TiAlNb5Ru7 in Amm2, +1% uniaxial strain parallel to [010] by PBE → d_max from Nb to its first coordination shell 3.351 Å, average transverse strain -0.342 %